Simulation summary

## reaction 3 MoCl4(g) + 1/2 Si2Cl6(g) + 15/2 H2(g) → Mo3Si(s) + 15 HCl(g)
CCSD(T) with measured sublimation enthalpies and rev-vdW-DF2's formation energy of the solid results
reaction enthalpy ΔH at T = 298 K: -1.13 eV

## Li + Cl system (two neutral atoms in free space), classical trajectories on the repulsive branch of the lowest potential curve found, at the stated c.m. energy
scalar-relativistic CCSD(T) results
remark: not checked against measurements
momentum-transfer cross section at 100 eV: 1.49 Å²
momentum-transfer cross section at 300 eV: 0.692 Å²
momentum-transfer cross section at 1000 eV: 0.260 Å²

## unpassivated, adsorbate-free Ge(001) surface, 2×1, reaction C2H2(g) → C2H2* (addition to dangling bonds; one C atom bonds to each site) at the two atoms of one dimer (bare Ge and bare Ge), 2.56 nm² simulation cell
rev-vdW-DF2//r²SCAN+rVV10 results
remark: r2SCAN+rVV10 missed its lab check on barriers
activation energy from the adsorbed state: 0.22 eV
ETS − E(separated reactants): -0.19 eV
activation energy of the reverse reaction: 1.45 eV

## (Pb + Ta)-doped rutile TiO2 (8-f.u. cell, Ti sites substituted with 1 Pb and 2 Ta), most stable of the configurations tested, unstressed, monoclinic Cm, axes as in ideal rutile with a ≤ b
r²SCAN+rVV10 results
remark: not checked against measurements
lattice constant a: 4.890 Å
lattice constant b: 4.890 Å
cell length c: 3.087 Å
formula unit volume Vfu: 36.64 Å3
max. cell-angle deviation from 90°: 6.8 °

## hydrogen-terminated Si(111) surface with one H atom bonded to each topmost Si, reaction Si-H* + Si2Cl6 → Si-Si(SiCl3)Cl2* + HCl (ligand exchange on a hydrogen-ended surface; SiCl3 = trichlorosilyl), computational cell spanning 1.15 nm^2
r²SCAN+rVV10 results
remark: not checked against measurements
activation energy from the adsorbed state: 2.44 eV
barrier height measured from the separated reactants: 2.10 eV
Ea,rev (from adsorbed products): 1.75 eV
overall activation energy (maximum energy increase from any state to any later state, including desorption): 2.44 eV

## the reaction TiI* → Ti* + I* on Si-terminated C54-TiSi2(111)
harmonic transition-state theory on RPBE//rev-vdW-DF2 results
log10 of the forward rate coefficient in s⁻¹ at 200 °C: 2.8
log10 of the forward rate coefficient in s⁻¹ at 300 °C: 4.7
log10 of the forward rate coefficient in s⁻¹ at 400 °C: 5.9
lg(k_rev/s⁻¹) at 300 °C, site-normalised, unit coverages: 13.1

## reaction SiCl4* → SiCl3* + Cl* on Si-terminated PtSi(011) (axes b < a < c) precovered with 15.8 Si per nm², periodic surface cell of 1.58 square nanometres
rev-vdW-DF2 results
remark: this method missed its lab check on clean surfaces' barriers; the search may have missed a lower arrangement of the layer
energy barrier for the surface reaction from the adsorbed initial state: 0.56 eV
transition-state level on the energy profile, with the gas-phase reactant as zero: 0.12 eV
transition-state destabilisation relative to the clean surface, both energies referenced to the gas (positive = less stable): -0.01 eV

## adsorbate-free Mo (110) facet, N atom (bonded to 2 H and C, and to Mo of the surface) of intact adsorbed aniline, θ = 0.89 nm⁻²
r²SCAN ΔSCF on r²SCAN+rVV10 geometries results
remark: not checked against measurements
core-level N 1s binding-energy shift (relative to N bonded to 2 H and C in gaseous aniline, after adding the adsorbate-free surface's work function): -0.12 eV
initial-state part of the N 1s shift (relative to N bonded to 2 H and C in gaseous aniline, after adding the adsorbate-free surface's work function): 2.58 eV
final-state (screening) part of the N 1s shift (relative to N bonded to 2 H and C in gaseous aniline, after adding the adsorbate-free surface's work function): -2.70 eV

## substitutional La on the W site in freestanding 2H-WSe2 monolayer
dielectric-dependent range-separated hybrid r²SCAN results
remark: such values missed their lab check
transition level ε(-2/-1) measured from the VBM: 2.05 eV
transition level ε(-2/-1) measured down from the CBM: 0.52 eV
CTL (-1/-2) w.r.t. vacuum: -3.71 eV

## amorphous In-Ga-Zn oxide (In:Ga:Zn = 1:1:4), O atom (bonded to 4 Zn; 3.95 Å from the defect) at an O vacancy (charge +2; the missing O was bonded to 1 In and 3 Zn; nearest metals In at 2.0 Å, Zn at 2.4 Å, Zn at 2.4 Å, Zn at 2.5 Å and Zn at 3.1 Å)
r2SCAN results
remark: not checked against measurements; a learned potential made the glass; without the cell's charged background, about 0.2 eV higher per unit of positive charge; with the core hole its sign may differ
initial-state O 1s core-level binding energy shift relative to the O average in the defect-free film: -0.40 eV
initial-state chemical shift of the O 1s XPS binding energy from the same atom's defect-free value: -0.10 eV

## the aqueous cleavage of the Si-N bond of Si(NH2)2F-NHSiH3 (a cluster model of silicon nitride) by HF2⁻, 3 further explicit waters, etchant at 1 mol/L, a second alternative to the lowest path found, associative path
PBE0-D3(BJ)/SMD//B3LYP-D4 results
remark: this method missed its lab check; ωB97M-V's Si-N barriers are far below those from measured etch rates
effective activation Gibbs energy at 25 °C (maximum rise above the lowest preceding minimum, reactants included): 57.4 kJ/mol

## methylated amorphous SiO2 with 2.8 × 10¹⁴ Si-CH3/cm² and 1.4 × 10¹⁴ OH/cm² (SiOCH model), reaction O-H* + Si(nBu)(OH)3 → O-Si(nBu)(OH)2* + H2O (Si(nBu)(OH)3 = butyltrihydroxysilane), 1.45 nm² surface unit cell, gas-phase pressure of 10 Pa
transition-state theory on rev-vdW-DF2//r²SCAN+rVV10 results
remark: this method missed its lab check on sticking probabilities; one patch of a glass that a learned potential made; the slab may have a lower form; with estimated vibrations
Arrhenius activation energy Ea with the adsorbed state as initial state, T = 250 °C: 1.30 eV
log k (base 10, k in s⁻¹) for the surface reaction from the adsorbed state at 250 °C: 0.0
base-10 logarithm of the reverse rate coefficient in s⁻¹ at 250 °C: 3.6
log10 of the reactive sticking probability at 250 °C: -10.7

## HF/amorphous InGaZnO4 adsorption system with a bare substrate, 0.86 intact molecules per nm²
HSE06-D3//r²SCAN+rVV10 results
remark: not checked against measurements; one small patch, and a learned potential made the glass; at best metastable, as a reacted form is lower in r2SCAN+rVV10
E_ads (negative for stable adsorption): -0.71 eV

## Co(0001) with a 0.25 ML carbon adlayer
RPBE results
remark: the added element's arrangement is assumed
d-band centroid of outermost-layer Co measured from the Fermi level: -1.45 eV

## interstitially dissolved H at the (011) twin boundary in NiSi of MnP type, one impurity atom per 0.66 nm²
r2SCAN results
remark: not checked against measurements
energy of the solute at its most stable segregation site minus that at an interstitial site in bulk NiSi: -0.12 eV

## loss of the cyclic CCHCHCHCHCH ligand from adsorbed Ru(cyclo-CCHCHCHCHCH) to the Ru(10-11) surface, leaving Ru*
harmonic transition-state theory on RPBE//rev-vdW-DF2 results
log10 of the forward rate coefficient in s⁻¹ at 200 °C: 7.6
log10 of the forward rate coefficient in s⁻¹ at 300 °C: 8.6
log10 of the forward rate coefficient in s⁻¹ at 400 °C: 9.3
lg(k_rev/s⁻¹) at 300 °C, site-normalised, unit coverages: 7.2